DFT results

α-quartz SiO$_2$ [P3$_2$21], Sn substitutional on Si adjacent to a Ge substitutional on Si, net spin 1 μB at charge -1 and 0 μB at charge -2 by DD-r2SCAN (remark: the same atoms are lower as another defect; such values missed their lab check) -> FWHM at 0 K of the luminescence from hole capture by a centre of charge -2 0.62 eV
α-Al$_2$O$_3$, Fe interstitial, net spin 1 μB at charge +3 and 0 μB at charge +2 by HISS (remark: the spin is unsure; such values missed their lab check) -> emission linewidth at 0 K for electron capture by the +3 charge state 0.78 eV, FWHM at 0 K of the luminescence from hole capture by a centre of charge +2 0.77 eV
HfZrO$_4$ (hafnium zirconium oxide) [Pc], zirconium–oxygen divacancy, on the O site with 1 Hf + 2 Zr neighbours at a mean 2.11 Å, net spin 0 μB at charge -2 and 1 μB at charge -3 by r2SCAN meta-GGA (remark: the host also self-traps holes; such values missed their lab check) -> FWHM at 0 K of the luminescence from hole capture by a centre of charge -3 0.51 eV
cubic CdTe, Pb substitutional on Cd, net spin 1 μB at charge +1 and 0 μB at charge 0 by r2SCAN meta-GGA (remark: such values missed their lab check) -> emission linewidth at 0 K for electron capture by the +1 charge state 0.12 eV
baddeleyite (ZrO$_2$), C interstitial, net spin 1 μB at charge +3 and 0 μB at charge +2, in a metastable form at charge +2 by DD-r2SCAN (remark: one charge is never the lowest (negative U); such values missed their lab check) -> emission linewidth at 0 K for electron capture by the +3 charge state 0.63 eV
monoclinic HfO$_2$ [P2$_1$/c], H interstitial adjacent to a Ca substitutional on Hf, net spin 1 μB at charge -2 and 0 μB at charge -3, in a metastable form at charge -2 by HSE06 hybrid DFT (remark: one charge is never the lowest (negative U); the pair isn't bound at some charges; the host also self-traps holes; such values missed their lab check) -> FWHM at 0 K of the luminescence from hole capture by a centre of charge -3 0.53 eV
monoclinic Ga$_2$O$_3$, H interstitial adjacent to a Li substitutional on Ga, on the Ga site with 4 O neighbours at a mean 1.84 Å, net spin 1 μB at charge 0 and 0 μB at charge -1 by HISS (remark: such values missed their lab check) -> emission linewidth at 0 K for electron capture by the 0 charge state 0.64 eV
4H-SiC, P substitutional on C adjacent to an As substitutional on Si, on the hexagonal site of C and the quasi-cubic site of Si, net spin 1 μB at charge +1 and 0 μB at charge 0 by r2SCAN meta-GGA (remark: one charge is never the lowest (negative U); the same atoms are lower as another defect; such values missed their lab check) -> FWHM at 0 K of the luminescence from hole capture by a centre of charge 0 0.40 eV
hexagonal La2O3 [P-3m1], C on O's site, net spin 0 μB at charge +6 and 1 μB at charge +5, in a metastable form at charge +6 by r2SCAN meta-GGA (remark: one charge is never the lowest (negative U); an unsure charge correction; such values missed their lab check) -> emission linewidth at 0 K for electron capture by the +6 charge state 0.41 eV
alpha-quartz GeO$_2$, S substitutional on O, net spin 0 μB at charge +2 and 1 μB at charge +1, in a metastable form at charge +1 by HISS (remark: it has rearranged away from the named sites; the same atoms are lower as another defect; such values missed their lab check) -> emission linewidth at 0 K for electron capture by the +2 charge state 0.47 eV, FWHM at 0 K of the luminescence from hole capture by a centre of charge +1 0.47 eV
zinc-blende SiGe [F-43m], vacancy of Si next to interstitial O, an ordered alloy, net spin 1 μB at charge -1 and 0 μB at charge -2 by HSE06 hybrid DFT (remark: the same atoms are lower as another defect; such values missed their lab check) -> FWHM at 0 K of the luminescence from hole capture by a centre of charge -2 0.11 eV
InGaZnO$_4$ (indium gallium zinc oxide) [P2/m], W substitutional on In adjacent to a Sn substitutional on In, with its cations ordered, on the In site with 6 O neighbours at a mean 2.19 Å and the In site with 6 O neighbours at a mean 2.19 Å, net spin 1 μB at charge +3 and 2 μB at charge +2, in a metastable form at charge +3 by DD-r2SCAN (remark: the pair isn't bound at some charges; such values missed their lab check) -> FWHM at 0 K of the luminescence from hole capture by a centre of charge +2 0.48 eV
diamond cubic Si [Fd$\bar{3}$m], interstitial Si adjacent to a Sb substitutional, net spin 0 μB at charge +1 and 1 μB at charge 0, in a metastable form at charge +1 by HISS (remark: it has rearranged away from the named sites; such values missed their lab check) -> emission linewidth at 0 K for electron capture by the +1 charge state 0.06 eV, FWHM at 0 K of the luminescence from hole capture by a centre of charge 0 0.06 eV
diamond (C), Pt substitutional, net spin 0 μB at charge 0 and 1 μB at charge -1, in a metastable form at charge -1 by HSE06 hybrid DFT (remark: the spin is unsure; such values missed their lab check) -> emission linewidth at 0 K for electron capture by the 0 charge state 0.17 eV, FWHM at 0 K of the luminescence from hole capture by a centre of charge -1 0.19 eV
cubic Sc$_2$O$_3$, Sc vacancy, on the Sc site with 6 O neighbours at a mean 2.12 Å, net spin 0 μB at charge +1 and 1 μB at charge 0 by HISS (remark: the spin is unsure; may be a broken-symmetry spin state; such values missed their lab check) -> emission linewidth at 0 K for electron capture by the +1 charge state 0.65 eV
tetragonal SrTiO$_3$, Ir substitutional on Ti, net spin 1 μB at charge 0 and 0 μB at charge -1 by HSE06 hybrid DFT (remark: depends on the cell's size; may include a distortion of the host itself; such values missed their lab check) -> emission linewidth at 0 K for electron capture by the 0 charge state 0.53 eV